First-principles data

| Crystal | System | Method | Remark | Result |
|---|---|---|---|---|
| Cu monomer on monolayer MoSe$_2$ | - | r2SCAN+rVV10 | this method missed its lab check on metal adatoms | E$_{ads}$ (vs. isolated atom, negative = bound) -1.617 eV |
| hydroxylated α-cristobalite SiO$_2$(101) with 4.9 single silanols per nm² | reaction O-H* + SiMe3(NMe2) → O-SiMe2(NMe2)* + CH4 (first ligand exchange), 1.63 nm² slab cell | r2SCAN+rVV10 | - | difference in zero-point energy between the transition state and the adsorbed state -0.02 eV; zero-point vibrational contribution to the energy of the activated complex, relative to the separated reactants -0.01 eV; ΔZPE_ads before reaction 0.01 eV; change in zero-point energy from the separated reactants to the separated products -0.03 eV |